{"compound": "CaIn5Sc4", "space_group": "P4/mmm, tetragonal", "method": "r2SCAN meta-GGA", "volume magnetization μ_0M [T]": 0.032, "Fermi-level spin polarization [%]": 13}
{"compound": "Mg2SiTe4", "space_group": "Pnma, orthorhombic", "method": "r2SCAN+rVV10", "average Mg Bader charge [e]": 1.64, "average Si Bader charge [e]": 0.93, "average Te Bader charge [e]": -1.05}